First-principles data

the reaction cyclo[CH(O)CHCHCHCHCH]* + O* → cyclo[CCHCH(O)CHCHCH]* + OH* on Mo(321) was studied in harmonic transition-state theory on rev-vdW-DF2 (remark: this method missed its lab check on barriers), where its log10 of the forward rate constant in s⁻¹ at 200 °C, per site at unit coverages equals -1.6, its log10 of the forward rate constant in s⁻¹ at 300 °C, per site at unit coverages equals 1.0, its log10 of the forward rate constant in s⁻¹ at 400 °C, per site at unit coverages equals 2.8 and its log10 of the backward rate constant in site⁻¹ s⁻¹ at 300 °C and unit coverages equals 6.6.

the decomposition of surface-bound CH3CH to surface-bound CH3 and CH on silicon-terminated CoSi2(111) was studied in harmonic transition-state theory on r2SCAN+rVV10//rev-vdW-DF2 (remark: the same calculation in rev-vdW-DF2 missed its lab check on barriers), where its log10 k_f(200 °C) in s⁻¹ equals -9.5, its log10 k_f(300 °C) in s⁻¹ equals -5.5, its log10 k_f(400 °C) in s⁻¹ equals -2.7 and its log10 of the backward rate constant in site⁻¹ s⁻¹ at 300 °C and unit coverages equals -1.9.